DFT results

With DFT (r2SCAN), we obtain for PdRuSrGe<sub>2</sub> (space group #119) a shear modulus of 56.6 GPa, a Young's modulus of 140 GPa, a Poisson ratio of 0.23, a density of 7.54 g/cm³, a hydrostatic bulk modulus of 81.4 GPa and a universal anisotropy index of 0.66.
With r2SCAN+rVV10 shifted to the HSE06 gap, we obtain for C16H8F2N2O2 (space group P21/c) a refractive index at 589 nm (at 45° from c) of 0.64, a refractive index at 589 nm (along b) of 0.99 and a refractive index at 589 nm (at 41° from a) of 2.04.
Calculations on SiAsS (space group #2) with r2SCAN+rVV10 yield a mean Bader charge (Si) of 1.79 e, a mean Bader charge (As) of -0.43 e and a mean Bader charge (S) of -1.36 e.
With DFT (r2SCAN), we obtain for Be<sub>2</sub>MgCaH<sub>8</sub> (space group #147) a nearest neighbours (Be–H) of 1.41 Å, a nearest neighbours (Mg–H) of 1.90 Å and a nearest neighbours (Ca–H) of 2.46 Å.